Co (space group No. 194), free-standing (0001) nanofilm (thickness 0.79 nm), 4 monolayers
functional: PBEsol
remark: a lower magnetic state may have been missed
maximum atomic magnetic moment: 1.70 μB
min. on-site moment μ_min (negative if antiparallel to μ_max): 1.62 μB
net total of the atom-resolved magnetic moments (4-atom cell): 6.64 μB

Nb (space group No. 229), freestanding NW (wire axis ∥ [110], D = 1.09 nm), 24 atoms per period
functional: PBEsol on rescaled r2SCAN geometries
remark: functionals differ widely on its moments
maximum atomic magnetic moment: 0.00 μB

Co-Al compound CoAl (space group No. 221), freestanding NW (wire axis ∥ [110], D = 1.31 nm), wire stoichiometry Al24Co24, 48 atoms in the 1D unit cell
functional: r2SCAN on rescaled PBEsol geometries
maximum atomic magnetic moment: 1.68 μB
min. on-site moment μ_min (negative if antiparallel to μ_max): -0.89 μB
net total of the atom-resolved magnetic moments (48-atom cell): 10.13 μB

Ru (space group No. 194), free-standing (10-10) nanofilm (thickness 0.7 nm), atomic layers: 6, termination: Ru (both surfaces), as-cut outer layer spacing: 0.78 Å
functional: RPBE on rescaled r2SCAN geometries
remark: functionals differ widely on its moments
maximum atomic magnetic moment: 0.10 μB
min. on-site moment μ_min (negative if antiparallel to μ_max): 0.01 μB
net total of the atom-resolved magnetic moments (6-atom cell): 0.26 μB

TiSi (space group Pnma), free-standing 0.45 nm diameter [010] nanowire, 4 atoms per repeat, as Ti2Si2
functional: PBEsol on rescaled r2SCAN geometries
remark: a lower magnetic state may have been missed
maximum atomic magnetic moment: 1.07 μB
min. on-site moment μ_min (negative if antiparallel to μ_max): 0.00 μB
net total of the atom-resolved magnetic moments (4-atom cell): 2.14 μB

Rh (space group Fm-3m), free-standing 0.4 nm thick (110) film, 3 atomic layers
functional: r2SCAN
remark: magnetic here, unlike the bulk, perhaps spuriously; functionals differ widely on its moments
maximum atomic magnetic moment: 0.38 μB
min. on-site moment μ_min (negative if antiparallel to μ_max): 0.22 μB
net total of the atom-resolved magnetic moments (3-atom cell): 0.82 μB

cobalt silicide (CoSi) (space group No. 198), free-standing (100) nanofilm (thickness 1.1 nm), 20 atomic planes, top and bottom both Co/Si-terminated, each 0.87 Å from the next Co/Si layer inward as cut, ordered overlayer of 5.2 F adatoms per nm² on the upper surface
functional: RPBE on rescaled r2SCAN geometries
remark: functionals differ widely on its moments
maximum atomic magnetic moment: 0.27 μB
min. on-site moment μ_min (negative if antiparallel to μ_max): -0.07 μB
net total of the atom-resolved magnetic moments (21-atom cell): 0.38 μB

Os (space group No. 194), freestanding NW (wire axis ∥ [2-1-10], D = 0.81 nm), 10 atoms per period
functional: PBEsol on rescaled r2SCAN geometries
remark: functionals differ widely on its moments; its moments gain little, and may vanish with more k-points
maximum atomic magnetic moment: 0.00 μB

Mo (space group No. 229), freestanding NW (wire axis ∥ [100], D = 0.44 nm), 3 atoms per period
functional: r2SCAN
remark: partly reconstructed from the ideal cut; magnetic here, unlike the bulk, perhaps spuriously
maximum atomic magnetic moment: 0.12 μB
min. on-site moment μ_min (negative if antiparallel to μ_max): -0.10 μB
net total of the atom-resolved magnetic moments (3-atom cell): 0.12 μB

titanium nitride (TiN) (space group No. 225), mode I cleavage on (110), interlayer spacing 1.50 Å at the cut, mixed Ti/N termination on both faces
functional: r2SCAN
remark: r2SCAN probably overstates the clean faces' magnetism
max. atomic magnetic moment (rigid opening displacement δ = 1.9 Å): 0.44 μB
max. atomic magnetic moment (rigid opening displacement δ = 2.6 Å): 0.46 μB
max. atomic magnetic moment (rigid opening displacement δ = 3.6 Å): 0.47 μB
largest magnetic moment on any atom after complete rigid separation: 0.47 μB

Ru-Al compound RuAl (space group No. 221), freestanding NW (wire axis ∥ [100], D = 1.47 nm), wire stoichiometry Al19Ru19, 38 atoms in the 1D unit cell
functional: PBEsol on rescaled r2SCAN geometries
remark: functionals differ widely on its moments
maximum atomic magnetic moment: 0.00 μB

NiAl (space group Pm-3m), cleavage on the (310) plane, cut between atomic planes 0.90 Å apart, with Ni and Al outermost on both sides
functional: r2SCAN
remark: r2SCAN probably overstates the clean faces' magnetism
largest magnetic moment on any atom after complete rigid separation: 0.30 μB